Simulation summary

amorphous InGaZnO4 (cooled at 3 K/ps), O atom (bonded to 3 In and 1 Ga at 1.97 to 2.31 Å), defect-free, quenched sample 2
functional: r²SCAN
remark: such values missed their lab check; a learned potential made the glass
¹⁷O quadrupole coupling C_Q (eQV_zz/h): -2.26 MHz
η_Q: 0.53